Within r2SCAN+rVV10, single scandium adatom on suspended monolayer MoSe2 (1H polytype) without defects (at the first-order saddle point of the penetration path) is found to have an E_def of the sheet of 6.03 eV.
Mo single atom + V_S(top) + V_S(bottom), same column, in free-standing 1H-NbS2 monolayer (at the first-order saddle point of the penetration path) was studied in rev-vdW-DF2, where its E_def of the sheet equals 2.87 eV.